Calculated properties

Within HSE06+D3(BJ), HfSbTe4 [C2/m] is found to have a calculated band gap of 0.0 eV.
Within r²SCAN, Mg₂Cd₅STe₆ [Cm] is found to have a calculated band gap of 1.4 eV.
Within r2SCAN+D3(BJ), CdAg₃ [Pm-3m] is found to have a calculated band gap of 0.0 eV.
MgTiPd₄ [Cmmm] (in the MgTiAu₄ lattice) was studied in HSE12, where its calculated band gap equals 0.0 eV.
Within HISS, LuV₂ [P6/mmm] is found to have a calculated band gap of 0.0 eV.
Within HSE12, MgCdZnSe3 [P63mc] is found to have a calculated band gap of 2.4 eV.
Zn2SnPbAs2Sb2 [C2] was studied in HSE, where its calculated band gap equals 0.0 eV.
NbSn3S2Se6 [P2/m] (-1.5% uniaxial strain along [001]) was studied in TM, where its calculated band gap equals 0.0 eV.
Ti₂WSe₆ [C2/m] was studied in HSE, where its calculated band gap equals 0.0 eV.
Within HSE, BaPdPb3 [I4mm] is found to have a calculated band gap of 0.0 eV.
Within HSE, V₄NO [I4₁md] (in the Ti₄NO lattice) is found to have a calculated band gap of 0.0 eV.
MnPt₃ [P6₃/mmc] was studied in AM05, where its calculated band gap equals 0.0 eV.